First-principles data

Formula; Space group; System; Theory; Remark; Result
bare (111)-oriented platinum surface; -; ordered monolayer of the phosphonic acid C6H7O3P (R-PO(OH)2 → RPO3* + H2, R = phenyl), 2-molecule cell, 4.28 molecules/nm²; optB88-vdW on rev-vdW-DF2 geometries; not checked against measurements; reaction energy per molecule (from the uncoated surface and the gas, negative if favourable) -0.39 eV
ZnGaInO₄; P2/m; vacancy–N defect pair (V_Zn–N_O), cation-ordered cell, site O (3 In + 1 Zn, mean distance 2.12 Å), after capturing an electron site O (2 Ga + 2 Zn, mean distance 1.99 Å), total moment 0 μB for q = +3 and 1 μB for q = +2; HSE06 + one-dimensional multiphonon theory; "it has rearranged away from the named sites; the same atoms are lower as another defect; from an extrapolated curve; other routes probably dominate; such values missed their lab check badly, and real capture can be far faster"; "direct multiphonon capture cross-section at 300 K (electron capture at charge +3) 8.6e-15 cm²; direct multiphonon capture cross-section at 150 K (electron capture at charge +3) 2e-14 cm²; direct multiphonon capture cross-section at 450 K (electron capture at charge +3) 5e-15 cm²; direct multiphonon capture coefficient at 300 K (electron capture at charge +3) 2e-07 cm³/s; activation energy of the capture cross-section near 300 K (electron capture at charge +3) -0.03 eV"
SiO2 on Si0.5Ge0.5(001) strained to Si; -; "O atom (bonded to 2 Si at 1.60 to 1.70 Å with an angle of 132°; 3.4 Å from the defect's centre; 1.7 Å into the Si0.5Ge0.5 from the interface) at interstitial H (charge -1; 3.3 Å into the Si0.5Ge0.5 from the interface) in a stack"; PBEsol ΔSCF on HSE06 geometries; "atoms' shifts narrowly missed their lab check; one small model of the interface; the alloy is an ordered stand-in"; "core-level O 1s binding-energy shift (relative to the same atom without the defect) -0.96 eV; initial-state part of the O 1s shift (relative to the same atom without the defect) -0.85 eV; final-state (screening) part of the O 1s shift (relative to the same atom without the defect) -0.11 eV"
amorphous InGaO_x (In/Ga = 1/5); -; "O atom (neighbours Ga at 1.81 Å (which has 4 O), Ga at 1.88 Å (5 O), In at 2.16 Å (5 O); 2.51 Å from the defect) at an O vacancy holding one H (charge -1; as H on metal; the missing O was bonded to 1 In and 2 Ga; nearest metals Ga at 1.3 Å, Ga at 2.0 Å, In at 2.2 Å, Ga at 3.5 Å and Ga at 3.6 Å)"; HSE06 ΔSCF on r2SCAN geometries; "not checked against measurements; a learned potential made the glass; metals trap two of the electrons, and in HSE06 such forms are almost never as stable as charge +1; without the cell's charged background, about 0.2 eV higher per unit of positive charge"; core-level O 1s binding-energy shift (relative to its element's mean in the defect-free film) -0.52 eV
glassy As₂Se₃; -; one HF molecule, most favorable site in one cell, center to nearest glass atom 2.83 Å before insertion, shortest contact after insertion 2.12 Å for H–Se, no thermal motion; r2SCAN+rVV10; a learned potential made the glass; "harmonic wavenumber of the guest with the glass held still (highest mode) 3160 cm-1; harmonic wavenumber of the guest with the glass held still (2nd highest mode) 650 cm-1; harmonic wavenumber of the guest with the glass held still (3rd highest mode) 600 cm-1; harmonic wavenumber of the guest with the glass held still (4th highest mode) 220 cm-1; harmonic wavenumber of the guest with the glass held still (5th highest mode) 100 cm-1; harmonic wavenumber of the guest with the glass held still (6th highest mode) 90 cm-1"
MFM capacitor at 0 V (ferroelectric: Pca21 ZrO₂ (111), both electrodes: Au (111)); -; 6 cation layers thick, fcc Au strained to match the film, abrupt interfaces, single domain, polarization referenced to cubic fluorite; r2SCAN+rVV10; not checked against measurements; mean out-of-plane polar cation-anion offset in the bulk 0.17 Å
interstitial hydrogen near the interfaces of SiO₂ with the two polar faces of 4H-SiC (model 3); -; 2.3 Å into the 4H-SiC from interface 2, the C face, (000-1), of 4H-SiC against SiO2, bonded to 1 C at charge +1, bonded to 3 Si at charge -1; HISS; "one site in one model; a metastable level in HSE06; its depth differs with its charge; the same calculation in HSE06 missed its lab check"; transition level above valence band of 4H-SiC (0/-1) 1.90 eV
a-InGaZnO (In:Ga:Zn = 2:3:1); -; In atom (bonded to 6 O at 2.14 to 2.56 Å), non-defective cell, melt-quench realization 5; r2SCAN with semicore states; "such values missed their lab check, which had only other elements; a learned potential made the glass"; quadrupole coupling C_Q of ¹¹⁵In 295 MHz